Simulation summary

Q: What does DFT-r2SCAN give for monoclinic Ga3ScY4C4O4 (Pm)?
A: The formation energy is -1.69 eV per atom.

Q: What does DFT-r2SCAN give for rhombohedral Al3NiCo4 (R3m)?
A: The net magnetic moment is 0.84 μB per atom.

Task: estimate the SevenNet-l3i5 (machine-learned potential) result for the neutral O interstitial in rhombohedral AuPd3P8 (R-3) (24-atom supercell, elemental reference states).
Answer: formation energy -0.26 eV

Task: estimate the DD-RSH-CAM result for Sb substituting for S (site 1 of 3) in Li2B2S5 (Cmcm) (1 in 30) (remark: doubtful).
Answer: calculated widest gap near the Fermi level 2.448 eV

Task: estimate the DFT-r2SCAN result for triclinic ordered BiI0.5Br2.5 (P1).
Answer: mean electron effective mass 0.70 electron masses

Task: estimate the SG4 result for Pb replacing La in orthorhombic lanthanum cuprate (site fraction 1/8).
Answer: density of states within about 0.4 eV of the Fermi level 0.182 states/eV per atom

Task: estimate the DFT-r2SCAN result for NpSi2 (C2/c).
Answer: density of states within about 0.4 eV of the Fermi level 0.796 states/eV per atom and largest spin moment on one atom 3.692 μB

Task: estimate the HSE12s result for a neutral S vacancy defect (site 3 of 3) in monoclinic GaNi2S3 (Cc) (36 atoms/cell).
Answer: density of states within about 0.4 eV of the Fermi level 0.272 states/eV per atom

Q: What does DFT-PBEsol give for monoclinic AlGa3In4Sb8 (Cm) (remark: doubtful: it relaxed to a cell whose proportions differ from the given one's by over 8%)?
A: The calculated gap between filled and empty levels is 0.000 eV.

Task: estimate the DFT-r2SCAN result for a (100)-oriented surface of monoclinic NbTiSi4 (C2/m) (6.8 Å thick).
Answer: surface energy 1.63 J/m²

Q: What does HISS give for a (100)-oriented surface of tetragonal GaIn2P2Sb (I-4m2) (6.3 Å thick)?
A: The electron affinity is 4.58 eV.

Task: estimate the SCAN+rVV10 result for Ru3Rh (P-6m2).
Answer: density of states within about 0.4 eV of the Fermi level 0.879 states/eV per atom

Task: estimate the DFT-PBEsol result for a neutral Mn-on-Cu antisite in MnCuZn6 (P4/mmm) (32-atom cell, from the pure elements).
Answer: formation energy 0.37 eV

Task: estimate the SevenNet-0 (machine-learned potential) result for trigonal NiZn3Mg4O8 (P3m1) (remark: doubtful: the cell and its end members may not have kept one structure).
Answer: energy of mixing from MgZnO2 and MgNiO2 in the P3m1 structure 16.77 meV/atom

Q: What does DFT (LDA) give for the neutral Ag interstitial in triclinic ZnN6 (P1) (28 atoms/cell)?
A: The net spin moment of the cell is 0.999 μB and the largest spin moment on one atom is 0.214 μB.

Task: estimate the DFT-PBEsol result for Al replacing Ga (6-fold site) in orthorhombic Ga3Ir2Ba (Cmcm) (site fraction 1/12).
Answer: substitution energy -0.43 eV

Task: estimate the DFT-PBEsol result for Bi replacing Se in stannite SnCdAg2Se4 (site fraction 1/20).
Answer: substitution energy 1.41 eV

Q: What does BLYP give for a (100)-oriented surface of tetragonal AgNa2PO4 (I-42m) (12.1 Å thick) (remark: doubtful: it includes the strain energy of another functional's geometry)?
A: The surface energy is 0.75 J/m².

Q: What does DFT-HSE06 give for As replacing Se (next to 1 Nb and 2 Ti) in a sheet of TiNb2Se6 (site fraction 1/18)?
A: The density of states within about 0.4 eV of the Fermi level is 0.339 states/eV per atom.

Task: estimate the DFT-PBEsol result for cubic YNaRbCsCl6 (F-43m).
Answer: volume 29.8 Å³ per atom

Q: What does DFT-HSE06 give for Ca substituting for La in La4Rh (I41/amd) (1 in 24)?
A: The density of states within about 0.4 eV of the Fermi level is 0.924 states/eV per atom.

Q: What does DFT-r2SCAN give for the (110) surface of TaFe (Pm-3m) (10.7 Å film) (remark: doubtful)?
A: The orbital moment of the most magnetic element is 0.035 μB.

Task: estimate the DFT-HSE06 result for a (110)-oriented surface of tetragonal Pt3RuY4 (P4/mmm) (9.7 Å thick).
Answer: calculated band gap 0.00 eV

Task: estimate the r²SCAN-L result for the neutral H interstitial in rhombohedral Nb3C2 (R-3c) (40 atoms/cell).
Answer: density of states within about 0.4 eV of the Fermi level 0.432 states/eV per atom